DFT results

Compound  Space group  System  measured  Theory  Result
anti-ReO3-type trisodium nitride  -  -  -  mBJ  calculated mBJ band gap 0.00 eV
NaAgF2  Pmmn  -  -  r2SCAN  volumetric mass density 5.27 g/cc; energy above the lowest-energy combination of other phases 35 meV/atom; atomisation energy per atom 3.45 eV atom⁻¹
Na5Sb2  R-3m  -  -  r2SCAN  net magnetization 0.11 Bohr magnetons per atom
AgCdI3  Cc  -  -  PBEsol  calculated E_g (direct) 1.69 eV
SrSnN2  R-3m  -  -  r2SCAN  volumetric mass density 6.74 g/cc; atomisation energy per atom 4.07 eV atom⁻¹
KAuS5  Ibam  -  -  G0W0 with spin-orbit coupling  calculated VBM–CBM gap 3.03 eV
Sc2W2AlC2N  P6_3/mmc  -  -  r2SCAN  volume per atom 12.4 Å³ per atom
YZnSi  P-6m2  -  -  r2SCAN  formation energy -0.72 eV atom⁻¹
Ti3Ta2Mo2Zn  P4/mmm  wavelength: 633, thickness: 10  -  r2SCAN  smallest principal plasma frequency ħω_p 2.42 eV; power reflection coefficient at 633 nm 60 %; localized surface plasmon resonance quality factor −ε_1/ε_2 at 633 nm 0.12; CIELAB lightness 80; colour coordinate a* 3; CIE b* 4
Cs2MgI4  I4/mmm  -  -  r2SCAN+rVV10  net magnetization 0.00 Bohr magnetons per atom
Hg3ZrTe2Br6  P6_3mc  spin-paired calculation  -  r2SCAN+rVV10  calculated VBM–CBM gap 2.68 eV
CsScS2  P63/mmc  -  -  G₀W₀@r2SCAN (with r2SCAN's spin-orbit coupling added)  calculated spin-orbit-corrected G0W0 minimum direct gap 4.18 eV; calculated G0W0+SOC direct–fundamental gap difference 0.91 eV
NaCrTiS4  Pm  -  -  r2SCAN+rVV10, averaged at 300 K  mean hole effective mass m_h* 0.70 m_0
GaBrCl2  C2/m  -  -  rev-vdW-DF2  volumetric mass density 3.10 g/cc; energy above the lowest-energy combination of other phases 13 meV/atom
copper thiogallate  Cm  -  CuGaS2 (chalcopyrite, I-42d): band gap 2.4 eV (direct)  HSE06  calculated VBM–CBM gap 1.60 eV
Ba2CaCl6  Immm  -  -  PBEsol, harmonic  minimum PBEsol ω_opt at Γ (< 0 if imaginary) 61 cm⁻¹; PBEsol maximum zone-center phonon frequency without the nonanalytic term 201 cm⁻¹; lowest phonon frequency at cell-doubling q-points (PBEsol, negative if imaginary) 28 cm⁻¹; most negative phonon frequency (PBEsol, 0 if no imaginary modes) 0 cm⁻¹; upper edge of the PBEsol phonon spectrum 235 cm⁻¹; average phonon frequency (PBEsol) 128 cm⁻¹